DFT results

Compound  Space group  Case  Method  Calculated band gap [eV]
Zr7Mo  P4/mmm  -  HSE06  0.00
V6ON5  I4/mmm  -  HSE06  0.00
CH7P7O4  Pc  at 1.5 GPa  HSEsol  1.82
Zr3PtPdNiAl3  P-6  -  HSE06  0.00
In3Ga3P5As  P3m1  -  r2SCAN  1.02
Si3Ge6C  R3m  -1% uniaxial strain parallel to [0001]  r2SCAN  0.00
ordered Zn0.5Cd0.5Sn2O3  Pm  under 2.5 GPa pressure  r2SCAN  0.35
Ti2RuNi2Si5  P4mm  -  HSEsol  0.00
Be2Zn5S7  R3m  (0001) biaxial strain, ε = +2%  GW (G₀W₀@r2SCAN)  3.94
NaCaLaBr6  P3  -  evGW0@r2SCAN  6.73
RhFe7  Fm-3m  cell parameters taken from RhNi7  HSE06  0.00
Ca5Ga4Ge  P4/mmm  cell parameters taken from Ca5Ga4Sn  HISS+SOC  0.00